First-principles data

Ba$_4$Po$_3$Te (space group Pm-3m) | HSE06 | average volume per atom 46 Å^3/atom
BeCu$_2$SnSeS$_3$ (space group P1) | SevenNet-0 (machine-learned potential) | average volume per atom 19 Å^3/atom
BaAgO4 (space group P-1) | HSE06 | average volume per atom 16 Å^3/atom
ordered Mg$_{0.5}$Hg$_{0.5}$Se (space group R3m) | r²SCAN | average volume per atom 28 Å^3/atom